Computed values

Compound & Theory & Remark & d(Hf–N) at the transition state for the bond being cleaved [Å] & Imaginary frequency of the transition state (magnitude, rigid slab) [cm-1] & Bader charge on the adsorbate in the transition state (net) [e] & E_ZPE(TS) − E_ZPE(IS) [eV] \\
\hline
Hf(NH)* → Hf* + NH* on the Hf/N-terminated HfN(100) surface & rev-vdW-DF2 & the program warned about an electronic state & 2.99 & 99 & -0.69 & 0.00 \\